[HSE06 on r2SCAN+rVV10 geometries] Pca2₁ HfO2 with 6.25% Y on cation sites, compensated by vacancies on 1.56% of O sites, (111)-oriented film at +2% epitaxial strain, biaxial, one Hf30Y2O63 special quasirandom structure, uniform switching through the t-phase (remark: not checked against measurements; the tetragonal structure is distorted): energy barrier for polarization reversal = 46.7 meV per formula unit